Within DFT-r2SCAN, Zr2Hf2AcRa3O12 (Pn-3m) is found to have a volumetric mass density of 9.06 g/cc, a decomposition energy (negative if stable) of 33 meV/atom, a cohesive energy per atom of 6.83 eV atom⁻¹ and a total DOS at the Fermi energy of 0.19 per eV per atom.
Within r2SCAN+rVV10, CuNdLi2OTeS (Pmmn) is found to have a formation enthalpy of -1.76 eV atom⁻¹.
The (11-20) surface of wurtzite GaAs (P63mc) was studied in r2SCAN+rVV10, where its surface energy σ equals 0.76 J/m^2. In the lab, GaAs (F-43m) shows a surface energy of 0.76 J/m² (single crystal, (110) face, double cantilever beam).
Within DFT-PBEsol, Al5GeP4 (I-4m2) is found to have a G of 38 GPa and a modulus of elasticity of 99 GPa.
Ni5Mg3Bi14As2O48 (P2) was studied in r2SCAN+U, where its volumetric mass density equals 7.94 g/cc and its decomposition energy (negative if stable) equals 49 meV/atom.
The (111) surface of C16 Zr2Ni (I4/mcm) (no spin) was studied in DFT-r2SCAN, where its work function Φ equals 3.66 eV.
AlRhLu (Pnma) was studied in DFT-r2SCAN, where its formation enthalpy equals -0.98 eV atom⁻¹.
Within DFT-r2SCAN, PdBiTe (P2_13) is found to have a formation enthalpy of -0.35 eV atom⁻¹.
Cu15B16HSe31S (P1) was studied in r2SCANh, where its formation enthalpy equals -0.23 eV atom⁻¹.
Within HSE06+D3, BiMg2RbTe (Pnma) is found to have a calculated E_g^dir of 1.48 eV, a calculated band gap including spin-orbit coupling of 1.10 eV, a volumetric mass density of 4.92 g/cc and a decomposition energy (negative if stable) of -11 meV/atom.
Within DFT-r2SCAN, Sc2InO (Cmcm) is found to have a volumetric mass density of 5.24 g/cc, a decomposition energy (negative if stable) of 31 meV/atom, a cohesive energy per atom of 5.21 eV atom⁻¹ and a total DOS at the Fermi energy of 0.41 per eV per atom.
ZnCd3Hf11Mg6KB30 (P31m) was studied in DFT-r2SCAN, where its volume per atom equals 12.8 Å³ per atom.
AlFeK2O4 (Pca2_1) was studied in r2SCAN+U, where its formation enthalpy equals -2.31 eV atom⁻¹.
LiNd3CuHfS4O28Te4 (P1) was studied in DFT-HSE06 (remark: 4f moments left out; the magnetic order is undecided), where its magnetic moment per atom equals 0.02 μ_B/atom.
Within DFT-r2SCAN, Co2C (Pnnm) is found to have a magnetic moment per atom of 0.00 μ_B/atom.
Within DFT-r2SCAN, Mg63Zn8GeN48 (Cm) is found to have a volume per atom of 12.4 Å³ per atom.
Cu5LiAs2Se8 (P-4) was studied in DFT-r2SCAN, where its volume per atom equals 21.6 Å³ per atom.
Sn15Zn16TiAs8P24 (P1) was studied in r2SCANh, where its volume per atom equals 23.0 Å³ per atom.
Within r2SCAN+rVV10, AuSr12Tl11Br24Cl12 (Imm2) is found to have an incompressibility of 23 GPa.
Ca3B2N4 (R-3m) was studied in DFT-r2SCAN, where its formation enthalpy equals -1.35 eV atom⁻¹. As measured, Ca3B2N4 (phase not stated) has a formation enthalpy of -1062.1 kJ/mol (298 K, oxide melt solution calorimetry).
Within DFT-r2SCAN, CrNbO (P4/nmm) is found to have a formation enthalpy of -1.13 eV atom⁻¹.
Within r2SCAN+rVV10, a neutral Te vacancy in Sr5Bi2Te2 (Cmcm) (Te-rich) is found to have an E_form of 4.38 eV.
Cs2H (P4_2/mnm) was studied in DFT-r2SCAN, where its incompressibility equals 4 GPa.
Within r2SCAN+rVV10, the Ta3Hf (331) surface (Fm-3m) is found to have a surface energy σ of 2.70 J/m^2.
Within DFT-r2SCAN, a H interstitial defect in Heusler GaFeCo2 is found to have a change in total magnetization of the cell upon insertion of one H atom of 0.45 Bohr magnetons.
Within r2SCAN+U, Ag3Ru2SbS6O24 (C2) is found to have a formation enthalpy of -1.27 eV atom⁻¹.
Cs2AgVTe4 (Fddd) was studied in r2SCAN+rVV10, where its volume per atom equals 38.9 Å³ per atom.
Zn3Ni2Hf (P6/mmm) was studied in RPBE (remark: −1.04 eV on another face), where its nitrogen adsorption energy calculated with the RPBE functional equals -2.08 eV.
GaAlSb2 (P-4m2) was studied in DFT-r2SCAN, where its magnetic moment per atom equals 0.00 μ_B/atom.
PbTi48Si15 (P-6m2) was studied in DFT-r2SCAN, where its formation enthalpy equals -0.45 eV atom⁻¹.
In4Ti9C6 (P3m1) was studied in DFT-r2SCAN, where its formation enthalpy equals -0.82 eV atom⁻¹.
SrBAsO5 (P3_1) was studied in a fit to the RPA's screening (on r2SCAN's bands), where its inverse screening length equals 1.42 Å⁻¹.